Y₅ZrN₆ in C2/m, #12 by r²SCAN => average Bader charge of Y 1.91 e, average Bader charge of Zr 2.22 e, average Bader charge of N -1.96 e
PdCuSi in P4/nmm, #129 by r²SCAN => reflectance at 450 nm 50 %, reflectance at 550 nm 51 %, reflectance at 633 nm 63 %, reflectance at 650 nm 64 %
YHf2B6 in P6/mmm by r²SCAN => imaginary part of the interband dielectric function at 3 eV 14, imaginary part of the interband dielectric function at 5 eV 7.7
Li3ErSb2 in P-3m1 by r²SCAN => Fermi-level density of states g(E_F) in the presence of SOC 0.019 per eV per atom